Computed values

crystal	symmetry	observed	functional	result
Hf2Ge2TeO	P4mm	-	DFT-PBE	calculated density 9.613 g/cm³; mean nearest-neighbor separation 2.627 Å; a-axis lattice constant 3.531 Å; unit-cell parameter c 8.949 Å; first-shell ⟨d⟩ at the Hf site 2.744 Å
tin diselenide (SnSe<sub>2</sub>)	Pa-3, No. 205	SnSe2 (trigonal, P-3m1): density = 6.01 g/cm³	DFT-PBE	calculated density 5.884 g/cm³; mean nearest-neighbor separation 2.781 Å; a-axis lattice constant 6.784 Å; average nearest-neighbor distance at the 3-coordinate Se site 2.781 Å
NiCu intermetallic	Cmmm, No. 65	-	DFT-PBEsol	calculated density 9.353 g/cm³; mean nearest-neighbor separation 2.420 Å; a-axis lattice constant 2.582 Å; unit cell dimension b 4.093 Å; unit-cell parameter c 4.106 Å; shortest distance between nickel and a neighbouring atom 2.420 Å
SnSi3O8	P2/m	-	DFT-r2SCAN	calculated density 5.200 g/cm³; mean nearest-neighbor separation 1.806 Å; a-axis lattice constant 4.302 Å; unit cell dimension b 2.809 Å; unit-cell parameter c 8.747 Å; lattice parameter β (conventional cell) 90.33 degrees
calcium bismuth tantalum oxide Ca<sub>2</sub>BiTaO<sub>6</sub>	Pmm2, No. 25	-	rev-vdW-DF2	calculated density 5.702 g/cm³; mean nearest-neighbor separation 2.060 Å; a-axis lattice constant 3.896 Å; unit cell dimension b 7.789 Å; unit-cell parameter c 5.433 Å; average nearest-neighbor distance at the 6-coordinate Ca site 2.509 Å
TaSbO5	Pmmm	-	DFT-PBEsol	calculated density 6.576 g/cm³; mean nearest-neighbor separation 1.939 Å; a-axis lattice constant 3.843 Å; unit cell dimension b 3.847 Å; unit-cell parameter c 13.08 Å; average nearest-neighbor distance at the 6-coordinate Sb site 1.986 Å
CdCu intermetallic	Amm2, No. 38	-	DFT-PBEsol	calculated density 8.805 g/cm³; unit-cell parameter c 8.280 Å
RhCuAl<sub>4</sub> intermetallic	P4/mmm, No. 123	-	DFT-r2SCAN	calculated density 4.622 g/cm³; mean nearest-neighbor separation 2.525 Å; a-axis lattice constant 4.254 Å; unit-cell parameter c 5.447 Å; average nearest-neighbor distance at the 10-coordinate Rh site 2.565 Å